Computed values

RuCp2 adsorbed on bare Ru(0001) (coverage 0.99 per nm², intact) was studied in r2SCAN+rVV10 (remark: partly dissociated, with a bond stretched by over 18%; at best metastable, as a reacted form is lower in r2SCAN+rVV10), where its total Bader charge summed over the adsorbate atoms, net of nuclear charge equals -0.57 e and its change in surface work function due to the adsorbate equals -1.75 eV.
MoI2/Mo(111) was studied in rev-vdW-DF2, where its q_Bader(ads) equals -0.80 e, its ΔΦ (after minus before adsorption) at one adsorbate per 1.2 nm² equals -0.10 eV and its wavenumber of the stiffest harmonic adsorbate mode equals 210 cm-1.
SH adsorbed on α-cristobalite SiO2(101) with 4.9 single silanols per nm² (coverage 0.61 per nm², intact) was studied in r2SCAN+rVV10, where its total Bader charge summed over the adsorbate atoms, net of nuclear charge equals 0.03 e, its change in vacuum level on adsorption equals -0.07 eV and its adsorbate spin magnetic moment from Hirshfeld partitioning (absolute value) equals 0.94 μB.
Ir(CH2CHCH2)2(CH2CHCH)/Ir(111) was studied in rev-vdW-DF2, where its q_Bader(ads) equals -0.17 e, its ΔΦ (after minus before adsorption) at one adsorbate per 1.61 nm² equals -1.05 eV and its wavenumber of the stiffest harmonic adsorbate mode equals 3099 cm-1.